r2SCAN+rVV10 run on 5-layer MoS2 with AbA CaC AbA CaC AbA stacking, atomic planes listed from the bottom, A/B/C for anions and a/b/c for cations (remark: not checked against measurements) finished: VB edge position at Γ relative to E_vac on the upper side = -5.541 eV, share of the VBM partial charge density in layer 1 from the bottom = 5 %, share of the VBM partial charge density in layer 2 from the bottom = 24 %, share of the VBM partial charge density in layer 3 from the bottom = 40 %, share of the VBM partial charge density in layer 4 from the bottom = 24 %, share of the VBM partial charge density in layer 5 from the bottom = 5 %
scalar-relativistic r2SCAN run on isolated neutral Mo–Hf atom pair, collision: head-on, energy: CM frame, electronic state: lowest found (remark: not checked against measurements; lacks spin-orbit coupling, which matters here) finished: turning-point distance for a collision energy of 1 eV = 1.760 Å, turning-point distance for a collision energy of 3 eV = 1.691 Å, turning-point distance for a collision energy of 10 eV = 1.550 Å, turning-point distance for a collision energy of 30 eV = 1.371 Å, turning-point distance for a collision energy of 100 eV = 1.144 Å
LAK on r2SCAN geometries run on amorphous In-Ga-O with In:Ga = 3:1, O atom (bonded to 2 In and 1 Ga; 2.89 Å from the defect) at interstitial H (charge +1; as a hydroxyl; nearest metals In at 2.7 Å, In at 2.8 Å, In at 2.8 Å, Ga at 3.0 Å and In at 3.2 Å) (remark: such values missed their lab check; a learned potential made the glass; includes a lasting rearrangement of the glass) finished: ¹⁷O quadrupolar coupling constant C_Q = 5.45 MHz
rev-vdW-DF2//r2SCAN+rVV10 run on α-AlF3(01-12) with one extra AlF3 formula unit, reaction Al* + 3 F* + CO(g) → AlF3(CO)(g) at the added Al atom (originally bonded to 5 F), surface unit cell of 1.92 nm² (remark: not checked against measurements) finished: overall reaction energy per removed atom = 2.21 eV
HISS + transition-state theory with r2SCAN prefactors run on interstitial H in non-crystalline Ga-Zn oxide of metal ratio Ga:Zn = 1:5, model 7 (150 atoms/cell) (remark: a learned potential made the glass; the activation energy is too high, to judge by measurements) finished: log10 of the defect diffusion coefficient in cm²/s for charge state +1 at 100 °C = -21.4, log10 of the defect diffusion coefficient in cm²/s for charge state +1 at 200 °C = -17.2, log10 of the defect diffusion coefficient in cm²/s for charge state +1 at 300 °C = -14.3, log10 of the defect diffusion coefficient in cm²/s for charge state +1 at 400 °C = -12.3
PBEsol (partly with r2SCAN force constants) + T-matrix and Boltzmann transport run on rutile GeO2, S-on-O substitution, with 1 × 10²⁰ cm⁻³ of charge-neutral defects (remark: the same calculation in r2SCAN missed its lab check) finished: mean phonon-defect scattering rate τ⁻¹ at 1.5 THz from the force-constant perturbation VK alone = 0.43 ns⁻¹, mean phonon-defect scattering rate τ⁻¹ at 2 THz from the force-constant perturbation VK alone = 1.4 ns⁻¹, mean phonon-defect scattering rate τ⁻¹ at 3 THz from the force-constant perturbation VK alone = 9.8 ns⁻¹, mean phonon-defect scattering rate τ⁻¹ at 4 THz from the force-constant perturbation VK alone = 60 ns⁻¹, mean phonon-defect scattering rate τ⁻¹ at 6 THz from the force-constant perturbation VK alone = 82 ns⁻¹, mean phonon-defect scattering rate τ⁻¹ at 8 THz from the force-constant perturbation VK alone = 76 ns⁻¹
PW6B95-D3(BJ)//ωB97X-D3(BJ) run on vapor-phase conversion of ZrCl4 and SiH(CH3)3 into ZrHCl3 and SiCl(CH3)3 by exchange of ligands (remark: not checked against measurements) finished: ΔH of reaction at 298 K = 87.5 kJ mol⁻¹
harmonic transition-state theory on optB88-vdW//rev-vdW-DF2 run on CH3O* → HCHO* + H* on the Si-terminated Mo3Si(110) surface (remark: the same calculation in rev-vdW-DF2 missed its lab check on barriers) finished: decadic logarithm of the forward rate coefficient in s⁻¹ at 200 °C = 0.4, decadic logarithm of the forward rate coefficient in s⁻¹ at 300 °C = 2.4, decadic logarithm of the forward rate coefficient in s⁻¹ at 400 °C = 3.8, base-10 logarithm of the per-site reverse rate constant in s⁻¹ at 300 °C and unit coverages = 10.1